First-principles data

Bi3 supported on H-capped Si(111), with a single H atom per top-layer Si atom, most stable configuration found, no reaction with the surface by PBEsol (remark: the same calculation in r2SCAN+rVV10 missed its lab check) → E_b/n relative to isolated gas-phase atoms (positive = bound) 1.93 eV